AlAs₂In₂N [Imm2, No. 44] was studied in DFT (PBE) (remark: without LO-TO splitting), where its ω_max(Γ) equals 408 cm-1.
Within Stillinger-Weber (force field), Cd₅Hg₂S₆Te [R3m, No. 160] (remark: without LO-TO splitting) is found to have an ω_max(Γ) of 372 cm-1.